First-principles data

1. L12 MgAg3 (Pm-3m), +1% biaxial strain in the (001) plane: MACE-MPA-0 (machine-learned potential) strain energy 0.588 meV/atom, avg. in-plane stress (+ = tension) 0.500 GPa
2. Ca3AsSb (Pmm2), +2% biaxial strain in the (001) plane: PBE strain energy 5.389 meV/atom, avg. in-plane stress (+ = tension) 1.189 GPa